Computed values

Calculations on zinc blende AlN with Yb on 8.33% of the cation sites (stress-free, one quasi-random Al44Yb4N48 cell) with HSE06 on r²SCAN+rVV10 geometries (remark: not checked against measurements) yield an energy above the wurtzite phase of 65.2 meV per formula unit.
With HSE06, we obtain for Ga on Zn's site next to interstitial O in InGaZnO4 in P2/m (Ga and Zn ordered in rows, charge 0, spin 1/2, about C1 symmetry, nucleus: Zn with 6 O at 2.00 to 2.29 Å, 2.29 Å from the atom with the most spin) (remark: this charge is never the stable one; the isotropic part lacks core polarization) an isotropic hyperfine coupling constant of ⁶⁷Zn of -10.7 MHz and a Zn-67 anisotropic HFCC A_dip (A∥ = A_iso + 2A_dip) of 2.13 MHz.
With r2SCAN, we obtain for cubic diamond (Fd-3m) with 1.56% substitution of C by N (dopant density 2.8×10²¹ cm⁻³) (periodic array of neutral dopants, at the undoped r2SCAN lattice, site symmetry 3m, no spin-orbit coupling) (remark: not checked against measurements) an energy of the lowest minority-spin VBM-derived level relative to the undoped VBM of -0.099 eV, a lowest Ev sublevel spectral weight (minority spin) of 66 %, a doping-induced energy shift of the second-lowest VBM sublevel, minority spin of 0.171 eV and a spectral weight of the second-lowest VBM-derived level (minority spin) of 30 %.
With BEEF-vdW on rescaled rev-vdW-DF2 geometries, we obtain for Br in place of one Ta atom 4.2 Å below the Si-terminated TaSi2(10-12) surface (Br relaxes off the site) (remark: the same calculation in rev-vdW-DF2 missed its lab check on pure metals; a host atom moved far off its site) a reaction energy for substituting Br for Ta, consuming HBr(g) and yielding ½ H₂(g) and Ta(s) of 6.25 eV.
With HSE06, we obtain for Mn substituting for Ti in anatase TiO₂ (remark: this method missed its lab check) a maximum stable charge state, q_max of 3 e and a lowest value of q among the stable charge states of -1 e.
Calculations on a slab model of the monoclinic HfO₂ (001) surface (P21/c, free-standing, 6 cation layers) (1×2 cell, bare) with r²SCAN+rVV10 (remark: not checked against measurements; the k-mesh can miss a band edge) yield a bulk-referenced electron affinity (average of the two surfaces) of 3.51 eV.
With r²SCAN ΔSCF, we obtain for Al on Si's site next to a vacancy of N in beta-Si3N4 in P63/m (charge +2, on the N site with 3 Si at 1.73 Å, atom: Al with 3 N at 1.76 Å, part of the defect) (remark: such values missed their lab check, which had only other elements) an Al 2p core-level shift with respect to Al_Si in the -1 charge state of 2.35 eV, an Al 2p initial-state CLS vs. Al_Si (q = -1) of 2.33 eV and a final-state relaxation contribution to the Al 2p BE shift (reference: Al on the Si sublattice at charge -1) of 0.02 eV.
With rev-vdW-DF2, we obtain for CoCp adsorbed on Co/Si-terminated CoSi2(110) (remark: this method missed its lab check) a formation energy (reference species: Co(s), CH₄(g), H₂(g)) of 4.14 eV.
With B2GP-PLYP-D3(BJ)//ωB97X-D3(BJ), we obtain for the gas-phase dissociative ionization e⁻ + Mo(NtBu)2Me2 → Mo(NtBu)2Me⁺ + CH3 + 2 e⁻ (remark: not checked against measurements) a 0 K thermochemical threshold energy of 9.16 eV.
Calculations on the oxygen recoil atom in Si₂N₂O (sinoite structure, axes c < b < a, bonded to 2 Si, 200-atom cell at 0 K, kicked about 3° off [0-10], 100° from pointing at a bonded neighbour, one trajectory after a recoil of 13.1 eV) with r²SCAN molecular dynamics yield a recoil atom kinetic energy after 28.56 fs of 1.22 eV, a recoil atom kinetic energy after 41.89 fs of 0.86 eV, a recoil atom kinetic energy after 61.75 fs of 0.35 eV, a recoil atom kinetic energy after 93.11 fs of 0.16 eV, a recoil atom kinetic energy after 141.5 fs of 0.28 eV and a recoil atom kinetic energy after 208.17 fs of 0.24 eV.
With vdW-DF2, we obtain for C₂H₄ adsorbate on the clean (111) surface of iridium (coverage 0.98 per nm², intact) (remark: the same calculation in r2SCAN+rVV10 missed its lab check) an E_ads (negative for stable adsorption) of -0.57 eV.
With RPBE//r²SCAN+rVV10, we obtain for the etch step (*Ge)SiF3 + *Ge-F → *Ge + *Ge + SiF4(g) (SiF4 leaving, with a neighbour's F; once the site has reacted with 2 F2) on Si0.5Ge0.5(100)-(2×1), with one F on each dimer atom (at a site where one Si atom starts bonded to F at 1.56, F at 1.59, F at 1.59, Ge at 2.36 Å, 1.22 nm² cell) (remark: r2SCAN+rVV10 missed its lab check on barriers; one random arrangement of the alloy) an activation barrier of 0.48 eV and a reverse activation energy from the adsorbed products of 1.84 eV.